Calculated properties

Calculations on Bi2 Mg1 Sn1 (No. 122) with HSE06 with spin-orbit coupling yield a theoretical bandgap of 0.00 eV.